Simulation summary

polar orthorhombic Hf₀.₅Zr₀.₅O₂ (space group 29) with a cation-site Te fraction of 3.12%, stress-free, one quasi-random Zr16Hf15TeO64 cell, uniform polarization reversal with oxygen crossing the cation planes, through Pbcm
functional: r2SCAN+rVV10
mean anion shift relative to the cation sublattice: 0.700 Å
path-averaged effective charge of an anion: -2.06 e

Hf₀.₅Zr₀.₅O₂ (polar orthorhombic Pca2₁) doped with Mg on 3.12% of the cation sublattice and charge-balanced by vacancies on 1.56% of O sites, (111) film at -2% biaxial strain, one quasi-random Zr16Hf15MgO63 cell, uniform polarization reversal with the polar and spacer layers swapping roles
functional: r2SCAN+rVV10
mean anion shift relative to the cation sublattice: 0.568 Å
path-averaged effective charge of an anion: -1.96 e

wurtzite GaN alloyed with Ca and Ta at 16.7% and 8.33% of the cation sites, respectively, stress-free, one quasi-random Ga36Ca8Ta4N48 cell, uniform polarization reversal through the layered hexagonal structure
functional: r2SCAN+rVV10
mean anion shift relative to the cation sublattice: 1.258 Å
path-averaged effective charge of an anion: -3.04 e

ZrO₂ (polar orthorhombic Pca2₁) doped with Y on 6.25% of the cation sublattice and charge-balanced by vacancies on 1.56% of O sites, (111) film at -2% biaxial strain, one quasi-random Zr30Y2O63 cell, uniform polarization reversal with the polar and spacer layers swapping roles
functional: r2SCAN+rVV10
mean anion shift relative to the cation sublattice: 0.559 Å
path-averaged effective charge of an anion: -1.98 e

polar orthorhombic Hf₀.₅Zr₀.₅O₂ (space group 29) with a cation-site Ce fraction of 6.25%, (001) film at -3% biaxial strain, one quasi-random Hf15Zr15Ce2O64 cell, uniform polarization reversal with the polar and spacer layers swapping roles
functional: r2SCAN+rVV10
mean anion shift relative to the cation sublattice: 0.599 Å
path-averaged effective charge of an anion: -2.06 e

polar orthorhombic (Pca21) HfO2, (101) film at 0% biaxial strain, uniform polarization reversal with the polar and spacer layers swapping roles
functional: r2SCAN+rVV10
mean anion shift relative to the cation sublattice: 0.572 Å
path-averaged effective charge of an anion: -1.95 e

polar orthorhombic ZrO₂ (space group 29) with a cation-site Ge fraction of 6.25%, (001) film at 0% biaxial strain, one quasi-random Zr30Ge2O64 cell, uniform polarization reversal through the tetragonal structure
functional: r2SCAN+rVV10
mean anion shift relative to the cation sublattice: 0.473 Å
path-averaged effective charge of an anion: -1.94 e

Y,Ta-codoped polar orthorhombic Hf₀.₅Zr₀.₅O₂ (Pca2₁) with 3.12% Y and 3.12% Ta on the cation sites, stress-free, one quasi-random Hf15Zr15YTaO64 cell, uniform polarization reversal with the polar and spacer layers swapping roles
functional: r2SCAN+rVV10
mean anion shift relative to the cation sublattice: 0.571 Å
path-averaged effective charge of an anion: -1.96 e

Y,Ta-codoped polar orthorhombic ZrO₂ (Pca2₁) with 6.25% Y and 6.25% Ta on the cation sites, (001) film at 0% biaxial strain, one quasi-random Zr28Y2Ta2O64 cell, uniform polarization reversal through the tetragonal structure
functional: r2SCAN+rVV10
mean anion shift relative to the cation sublattice: 0.568 Å
path-averaged effective charge of an anion: -1.97 e

polar orthorhombic (Pca21) HfO2 with Sr on 3.12% of the cation sites and compensating vacancies on 1.56% of the O sites, (111) film at 0% biaxial strain, one quasi-random Hf31SrO63 cell, uniform polarization reversal with the polar and spacer layers swapping roles
functional: r2SCAN+rVV10
mean anion shift relative to the cation sublattice: 0.543 Å
path-averaged effective charge of an anion: -1.95 e

wurtzite GaN alloyed with Li and Nb at 12.5% and 12.5% of the cation sites, respectively, stress-free, one quasi-random Ga36Li6Nb6N48 cell, uniform polarization reversal through the layered hexagonal structure
functional: r2SCAN+rVV10
mean anion shift relative to the cation sublattice: 1.136 Å
path-averaged effective charge of an anion: -2.98 e

Hf₀.₅Zr₀.₅O₂ (polar orthorhombic Pca2₁) doped with Ca on 3.12% of the cation sublattice and charge-balanced by vacancies on 1.56% of O sites, (001) film at +1% biaxial strain, one quasi-random Zr16Hf15CaO63 cell, uniform polarization reversal through the tetragonal structure
functional: r2SCAN+rVV10
remark: the tetragonal structure is no minimum here, so the path may pass by others
mean anion shift relative to the cation sublattice: 0.514 Å
path-averaged effective charge of an anion: -1.92 e

Hf₀.₅Zr₀.₅O₂ (polar orthorhombic Pca2₁) doped with In on 18.8% of the cation sublattice and charge-balanced by vacancies on 4.69% of O sites, stress-free, one quasi-random Hf13Zr13In6O61 cell, uniform polarization reversal with the polar and spacer layers swapping roles
functional: r2SCAN+rVV10
remark: the polar phase is strongly distorted; a more distorted form of the stress-free polar phase is lower
mean anion shift relative to the cation sublattice: 0.435 Å
path-averaged effective charge of an anion: -1.94 e

polar orthorhombic Hf₀.₅Zr₀.₅O₂ (space group 29) with a cation-site Ge fraction of 6.25%, (111) film at -2% biaxial strain, one quasi-random Hf15Zr15Ge2O64 cell, uniform polarization reversal through the tetragonal structure
functional: r2SCAN+rVV10
remark: the tetragonal structure is distorted
mean anion shift relative to the cation sublattice: 0.507 Å
path-averaged effective charge of an anion: -1.94 e

ZrO₂ (polar orthorhombic Pca2₁) doped with Pb on 6.25% of the cation sublattice and charge-balanced by vacancies on 3.12% of O sites, stress-free, one quasi-random Zr30Pb2O62 cell, uniform polarization reversal with oxygen crossing the cation planes, through Pbcm
functional: r2SCAN+rVV10
mean anion shift relative to the cation sublattice: 0.670 Å
path-averaged effective charge of an anion: -2.07 e

polar orthorhombic (Pca21) ZrO2 with Mg on 3.12% of the cation sites and compensating vacancies on 1.56% of the O sites, (111) film at -3% biaxial strain, one quasi-random Zr31MgO63 cell, uniform polarization reversal with the polar and spacer layers swapping roles
functional: r2SCAN+rVV10
mean anion shift relative to the cation sublattice: 0.561 Å
path-averaged effective charge of an anion: -1.98 e